Simulation summary

r²SCAN run on Au1 Mg1 Na1 (Pnma) finished: energy of formation = -0.38 eV per atom
r2SCAN+rVV10 run on Ag2 Hg1 Se2 (C2/m) finished: energy of formation = -0.15 eV per atom
r²SCAN run on Ta1 Ti2 Tl1 (Fm-3m) finished: energy of formation = 0.09 eV per atom
vdW-DF3-opt2 run on Sb1 Zr1 (Cmcm) finished: energy of formation = -0.73 eV per atom
r²SCAN run on C2 Nb2 V1 (C2/c) finished: energy of formation = -0.59 eV per atom
r2SCAN+rVV10 run on Be1 S4 Zn3 (I-42m) finished: energy of formation = -1.03 eV per atom
r²SCAN run on Ge1 Mn1 V6 (P4/mmm) finished: energy of formation = -0.17 eV per atom
r²SCAN run on YBi(AsO4)2 (I-4m2) finished: energy of formation = -2.01 eV per atom
r²SCAN run on Y4GaS3 (I4/mmm) finished: energy of formation = -1.93 eV per atom
r²SCAN run on Fe2 Ga3 Mn4 (C2/m) finished: energy of formation = -0.13 eV per atom
r²SCAN run on Ag2 F6 In1 (P321) finished: energy of formation = -1.93 eV per atom
r2SCAN0 run on FeSi-type ruthenium monosilicide finished: energy of formation = -0.96 eV per atom [expt.: RuSi (phase not stated): formation enthalpy -84.5 kJ/mol (298 K)]
r2SCAN+rVV10 run on ordered Ga0.75Al0.25P (I-42m) finished: energy of formation = -0.56 eV per atom
r²SCAN run on Y4Sb3Se (Cmmm) finished: energy of formation = -1.57 eV per atom
HSE run on O4 S3 Y4 (Cm) finished: energy of formation = -3.04 eV per atom
r²SCAN run on Pt2 Sc1 Si1 (Cmcm) finished: energy of formation = -1.21 eV per atom